Computed values

Calculations on the reaction MoCl5 → MoCl4* + Cl* at a full inhibitor layer of butylphosphonic acid (bound by BuPO3H2 → PC4H10O3* + ½ H2; 5.7 per nm²) on bare ruthenium(0001) (1.57 nm² cell, gas at 10 Pa) with transition-state theory on r2SCAN+rVV10 (remark: not checked against measurements; each molecule is taken to wait as the bound ion; from a constrained structure, not a true saddle; the adsorbed precursor is ionized, so this holds only at about one per cell; the final products' energy is unknown; the inhibitors move aside, over an unknown barrier; the reference layer relaxed to a lower form; with estimated vibrations) yield a log10 of the net rate per site in s⁻¹ at 250 °C, ignoring competing reactions of -42.3, a log10 of the net rate per site in s⁻¹ at 400 °C, ignoring competing reactions of -30.5 and a log10 of the net rate per site in s⁻¹ at 550 °C, ignoring competing reactions of -24.9.
Calculations on the reaction CHO2* → CHO* + O* at a full inhibitor layer of HCOOH (bound by HCOOH → CHO2* + ½ H2; 7.4 per nm²) on bare tungsten(110) (1.48 nm² cell) with transition-state theory on r2SCAN+rVV10 (remark: this method missed its lab check on layers' densities and losses; a higher saddle may lie on the way; the loss may only thin the layer; the product can fall back, so it assumes a further step that takes 1 s; the products may lie far above their lowest places; with estimated vibrations) yield a log10 of the net rate per site in s⁻¹ at 150 °C, ignoring competing reactions of -18.8, a log10 of the net rate per site in s⁻¹ at 250 °C, ignoring competing reactions of -15.3, a log10 of the net rate per site in s⁻¹ at 350 °C, ignoring competing reactions of -12.9 and a log10 of the net rate per site in s⁻¹ at 450 °C, ignoring competing reactions of -11.2.